Computed values

MgPt9Sc2 [P4/mmm]
functional: r2SCAN
DOS(EF) (with SOC): 0.79 per eV per atom
atomisation energy per atom including spin-orbit effects: 5.59 eV/atom

AlAu2La8 [Imm2]
functional: r2SCAN
DOS(EF) (with SOC): 0.98 per eV per atom

AuS8Ti4 [F-43m]
functional: r2SCAN
DOS(EF) (with SOC): 0.51 per eV per atom

Al2SeTh2 [R-3m]
functional: r²SCAN+rVV10
DOS(EF) (with SOC): 0.40 per eV per atom

Mg3Hf2TaN6 [C2/m]
functional: r2SCAN
DOS(EF) (with SOC): 0.15 per eV per atom
atomisation energy per atom including spin-orbit effects: 5.97 eV/atom

SrPdPtIn5 [Imm2]
functional: r2SCAN
DOS(EF) (with SOC): 0.28 per eV per atom

PSn3V12 [Pmmm]
functional: r2SCAN
DOS(EF) (with SOC): 0.77 per eV per atom

TaFe4Ni [F-43m]
functional: r2SCAN
DOS(EF) (with SOC): 0.48 per eV per atom
atomisation energy per atom including spin-orbit effects: 5.06 eV/atom

CoLa2NiSn4 [Amm2]
functional: r2SCAN
DOS(EF) (with SOC): 0.32 per eV per atom

BiPd2Sn [Pmmn]
functional: r2SCAN
DOS(EF) (with SOC): 0.50 per eV per atom

Sr3TaO6 [C2/m]
functional: r2SCAN
DOS(EF) (with SOC): 0.41 per eV per atom

GeHfIr [P-62m]
functional: r2SCAN
DOS(EF) (with SOC): 0.48 per eV per atom

Sc2HfRh9 [P4/mmm]
functional: r2SCAN
DOS(EF) (with SOC): 0.94 per eV per atom
atomisation energy per atom including spin-orbit effects: 5.80 eV/atom

Au4MnZr [P4/mmm]
functional: r2SCAN
DOS(EF) (with SOC): 0.44 per eV per atom

Au4CaPd [F-43m]
functional: r2SCAN
DOS(EF) (with SOC): 0.24 per eV per atom

CoFePt2 [Cmmm]
functional: r2SCAN
DOS(EF) (with SOC): 0.62 per eV per atom
atomisation energy per atom including spin-orbit effects: 5.13 eV/atom